Q: What does r²SCAN give for Au₄BiIn₇ [P-43m, No. 215] (remark: doubtful)?
A: The density of states within about 0.4 eV of the Fermi level is 0.293 states/eV per atom.

Q: What does HSE give for a lithium dopant on a sodium site in Ba₃BiNaO₆ [R-3c, No. 167] (substitution level 1/4)?
A: The calculated widest gap near the Fermi level is 3.550 eV and the calculated gap between filled and empty levels is 3.550 eV.

Task: estimate the HSE result for Co₂RhSc₃ [P4/mmm, No. 123] (remark: doubtful: it includes the strain energy of another functional's geometry).
Answer: formation energy -0.71 eV/atom

Q: What does r2SCAN+D3(BJ)-ATM give for a neutral H interstitial in Rb2KRhCl6 [P-3m1] (30-atom cell)?
A: The calculated widest gap near the Fermi level is 1.252 eV and the calculated gap between filled and empty levels is 1.252 eV.

Task: estimate the SCAN+rVV10 result for a neutral Se-on-S antisite (site 3 of 7) in TaMo3S7Se [P3m1] (48-atom cell).
Answer: density of states within about 0.4 eV of the Fermi level 0.183 states/eV per atom

Task: estimate the HSE06@PBE result for the Mg₂SSe(1 0 0) surface [Pmmn, No. 59] (9.4 Å thick).
Answer: calculated smallest direct gap 2.078 eV

Q: What does HSE give for a neutral Ni vacancy in Na2NiO2 [Cmc21] (30-atom cell)?
A: The calculated gap between filled and empty levels is 1.255 eV, the net spin moment of the cell is 2 μB and the largest spin moment on one atom is 0.816 μB.

Q: What does r²SCAN give for Co₃Mg₃RhTi [I2₁2₁2₁, No. 24]?
A: The density is 6.181 g/cm³, the mean distance to the nearest neighbour is 2.561 Å, the lattice constant a is 5.973 Å, the lattice constant b is 5.977 Å, the lattice constant c is 12.05 Å and the mean distance from Rh to its 14 nearest neighbours is 2.778 Å.

Q: What does HSE give for SnBiTe3 [P-31m]?
A: The calculated band gap is 0.41 eV.

Task: estimate the GGA-PBEsol result for Al₃Cu₃Pt₄ [P3m1, No. 156].
Answer: density of states within about 0.4 eV of the Fermi level 0.356 states/eV per atom

Q: What does r2SCAN+rVV10 give for a tin dopant on an indium site in InN₃ScY [Pmmn, No. 59] (substitution level 1/8)?
A: The substitution energy is 1.21 eV.

Task: estimate the r²SCAN result for a scandium dopant on a zirconium site in B₂Zr [P-3m1, No. 164] (substitution level 1/18).
Answer: substitution energy 0.10 eV

Task: estimate the HSE result for K3NaZn2Sn2 [Pm].
Answer: calculated widest gap near the Fermi level 0.466 eV and calculated gap between filled and empty levels 0.466 eV

Q: What does HSE give for a neutral F interstitial in Na2SnF6 [P42/mnm] (36-atom cell)?
A: The calculated gap between filled and empty levels is 4.246 eV, the net spin moment of the cell is 1 μB and the largest spin moment on one atom is 0.673 μB.

Task: estimate the vdW-DF3-opt2 result for the Ag₂PdY₃(1 1 0) surface [P4/mmm, No. 123] (5.0 Å thick).
Answer: density of states within about 0.2 eV of the Fermi level 0.989 states/eV per atom

Task: estimate the HSE result for a neutral hydrogen monovacancy in a sheet of BrH₃O (supercell of 35 atoms).
Answer: calculated widest gap near the Fermi level 3.964 eV, calculated gap between filled and empty levels 1.985 eV, net spin moment of the cell 1 μB and largest spin moment on one atom 0.448 μB

Task: estimate the PET-MAD-S 1.6 (machine-learned potential) result for Ge₂LaRh [Cmcm, No. 63].
Answer: volume 20.7 Å³/atom

Task: estimate the r²SCAN result for the L12 FeNi₃(3 1 1) surface (6.3 Å thick).
Answer: surface energy 2.70 J/m2

Task: estimate the r²SCAN result for the CrPd₃Ti₄(1 1 0) surface [P4/mmm, No. 123] (8.3 Å thick).
Answer: net magnetic moment 0.48 μB/atom

Q: What does r²SCAN give for a germanium dopant on a gallium site in CrGa₂Nb₆ [P31m, No. 157] (substitution level 1/6)?
A: The substitution energy is -0.64 eV.

Q: What does HSE give for the Ga₃Sr₂(0 0 1) surface [Cmcm, No. 63] (6.5 Å thick)?
A: The work function is 2.88 eV.

Q: What does DFT-LDA give for the (101) surface of Zr4AuAs [P4/mcc] (4.2 Å film)?
A: The work function is 3.51 eV.

Task: estimate the WC result for the MoNb₂V(1 1 0) surface [F-43m, No. 216] (6.7 Å thick).
Answer: density of states within about 0.2 eV of the Fermi level 1.248 states/eV per atom

Task: estimate the PET-MAD-S 1.6 (machine-learned potential) result for Cd₂Hg₂STe₃ [R3m, No. 160] (remark: without LO-TO splitting).
Answer: highest zone-center phonon frequency 256 cm-1